Calculated properties

Compound & System & Theory & Remark & Result \\
\hline
4-layer stack of InSe in AbbA BccB CbbC BaaB stacking & sites labeled bottom to top, uppercase for anions and lowercase for cations & HSE06 on r2SCAN+rVV10 geometries & not checked against measurements & mean on-site electrostatic potential of layer 2 with respect to that of layer 1 (layers labeled from the bottom) 13.0 mV; mean on-site electrostatic potential of layer 3 with respect to that of layer 2 (layers labeled from the bottom) 0.6 mV; mean on-site electrostatic potential of layer 4 with respect to that of layer 3 (layers labeled from the bottom) -12.7 mV \\
5-layer stack of BN in Ab Ca Ab Ca Ac stacking & sites labeled bottom to top, uppercase for anions and lowercase for cations & optB86b-vdW & not checked against measurements & mean on-site electrostatic potential of layer 2 with respect to that of layer 1 (layers labeled from the bottom) -112.4 mV; mean on-site electrostatic potential of layer 3 with respect to that of layer 2 (layers labeled from the bottom) 135.4 mV; mean on-site electrostatic potential of layer 4 with respect to that of layer 3 (layers labeled from the bottom) -137.6 mV; mean on-site electrostatic potential of layer 5 with respect to that of layer 4 (layers labeled from the bottom) -26.0 mV \\
AbA–BcB–AbA–BaB stacking configuration of 4-layer MoSe2 & sites labeled bottom to top, uppercase for anions and lowercase for cations & rev-vdW-DF2 & not checked against measurements & mean on-site electrostatic potential of layer 2 with respect to that of layer 1 (layers labeled from the bottom) -40.8 mV; mean on-site electrostatic potential of layer 3 with respect to that of layer 2 (layers labeled from the bottom) 50.4 mV; mean on-site electrostatic potential of layer 4 with respect to that of layer 3 (layers labeled from the bottom) -9.2 mV \\
a 3-layer stack of MoSi2N4 in AbBcBbA BcCaCcB AbBcBbA stacking & sites lettered from the bottom, anions in capitals & rev-vdW-DF2 with spin-orbit coupling & not checked against measurements & mean on-site electrostatic potential of layer 2 with respect to that of layer 1 (layers labeled from the bottom) 133.6 mV; mean on-site electrostatic potential of layer 3 with respect to that of layer 2 (layers labeled from the bottom) -133.6 mV \\
5-layer stack of MoS2 in AbA BcB CbC BcB AbA stacking & sites labeled bottom to top, uppercase for anions and lowercase for cations & LDA & not checked against measurements & mean on-site electrostatic potential of layer 2 with respect to that of layer 1 (layers labeled from the bottom) -68.5 mV; mean on-site electrostatic potential of layer 3 with respect to that of layer 2 (layers labeled from the bottom) -2.5 mV; mean on-site electrostatic potential of layer 4 with respect to that of layer 3 (layers labeled from the bottom) 2.5 mV; mean on-site electrostatic potential of layer 5 with respect to that of layer 4 (layers labeled from the bottom) 68.5 mV \\
a 5-layer stack of WS2 in AbA BcB CaC AcA CaC stacking & sites lettered from the bottom, anions in capitals & r2SCAN+rVV10 & not checked against measurements & mean on-site electrostatic potential of layer 2 with respect to that of layer 1 (layers labeled from the bottom) -46.8 mV; charge transfer (CT) in electrons from lower layer 1 to upper layer 2 1.65 ×10¹² cm⁻²; mean on-site electrostatic potential of layer 3 with respect to that of layer 2 (layers labeled from the bottom) -55.3 mV; charge transfer (CT) in electrons from lower layer 2 to upper layer 3 1.71 ×10¹² cm⁻²; mean on-site electrostatic potential of layer 4 with respect to that of layer 3 (layers labeled from the bottom) -0.9 mV; charge transfer (CT) in electrons from lower layer 3 to upper layer 4 -0.02 ×10¹² cm⁻² \\
3-layer H-MoTe2 with AbA CaC AbA stacking & sites labeled bottom to top, uppercase for anions and lowercase for cations & optB86b-vdW & not checked against measurements & mean on-site electrostatic potential of layer 2 with respect to that of layer 1 (layers labeled from the bottom) 60.5 mV; mean on-site electrostatic potential of layer 3 with respect to that of layer 2 (layers labeled from the bottom) -60.5 mV \\
stack of α-In2Se3 (fourfold side down), α-In2Se3 (fourfold side down) and α-In2Se3 (fourfold side up) (bottom to top) in AbBcA BcCaB CbAaC stacking & sites labeled bottom to top, uppercase for anions and lowercase for cations & LDA & not checked against measurements; rough, as the gap is nearly or fully closed & mean on-site electrostatic potential of layer 2 with respect to that of layer 1 (layers labeled from the bottom) -888.6 mV; mean on-site electrostatic potential of layer 3 with respect to that of layer 2 (layers labeled from the bottom) 129.2 mV \\
3-layer stack of GaS in AbbA CaaC AccA stacking & sites labeled bottom to top, uppercase for anions and lowercase for cations & rev-vdW-DF2 with spin-orbit coupling & not checked against measurements & mean on-site electrostatic potential of layer 2 with respect to that of layer 1 (layers labeled from the bottom) 23.8 mV; mean on-site electrostatic potential of layer 3 with respect to that of layer 2 (layers labeled from the bottom) -6.8 mV \\
stack of α-In2Se3-type Ga2Se3 (fourfold side up), α-In2Se3-type Ga2Se3 (fourfold side down) and α-In2Se3-type Ga2Se3 (fourfold side down) (bottom to top) in AcBbA BaAcB AbBcA stacking & sites labeled bottom to top, uppercase for anions and lowercase for cations & HSE06 on r2SCAN+rVV10 geometries & not checked against measurements & mean on-site electrostatic potential of layer 2 with respect to that of layer 1 (layers labeled from the bottom) 7.6 mV; mean on-site electrostatic potential of layer 3 with respect to that of layer 2 (layers labeled from the bottom) -1271.6 mV \\
5-layer stack of WSe2 in AbA CaC AbA BaB AcA stacking & sites labeled bottom to top, uppercase for anions and lowercase for cations & r2SCAN+rVV10 & not checked against measurements & mean on-site electrostatic potential of layer 2 with respect to that of layer 1 (layers labeled from the bottom) 53.5 mV; charge transfer (CT) in electrons from lower layer 1 to upper layer 2 -1.51 ×10¹² cm⁻²; mean on-site electrostatic potential of layer 3 with respect to that of layer 2 (layers labeled from the bottom) -47.0 mV; charge transfer (CT) in electrons from lower layer 2 to upper layer 3 1.46 ×10¹² cm⁻²; mean on-site electrostatic potential of layer 4 with respect to that of layer 3 (layers labeled from the bottom) -1.4 mV; charge transfer (CT) in electrons from lower layer 3 to upper layer 4 -0.03 ×10¹² cm⁻² \\
a 3-layer stack of GaSe in AbbA BccB CaaC stacking & sites lettered from the bottom, anions in capitals & r2SCAN+rVV10 & not checked against measurements & mean on-site electrostatic potential of layer 2 with respect to that of layer 1 (layers labeled from the bottom) -11.0 mV; charge transfer (CT) in electrons from lower layer 1 to upper layer 2 0.60 ×10¹² cm⁻²; mean on-site electrostatic potential of layer 3 with respect to that of layer 2 (layers labeled from the bottom) -24.4 mV; charge transfer (CT) in electrons from lower layer 2 to upper layer 3 0.70 ×10¹² cm⁻² \\